{"formula": "wurtzite GaN", "case": "N vacancy neighboring a P substitutional on N (V_N–P_N), net charge +3 e", "xc": "DFT-r2SCAN", "remark": "such values missed their lab check, which had only other elements", "Ga 2p XPS binding energy shift from the pristine host (initial-state approximation, one atom 1.6 Å away from the defect center) [eV]": 2.14, "Ga 2p XPS binding energy shift from the pristine host (initial-state approximation, one atom 2.4 Å away from the defect center) [eV]": 1.34, "mean initial-state Ga 2p binding energy shift of 2 atoms at 2.8 Å from the defect centre, relative to the pristine crystal [eV]": 2.04, "mean initial-state Ga 2p binding energy shift of 2 atoms at 3.4 Å from the defect centre, relative to the pristine crystal [eV]": 1.03, "Ga 2p XPS binding energy shift from the pristine host (initial-state approximation, one atom 3.8 Å away from the defect center) [eV]": 1.95}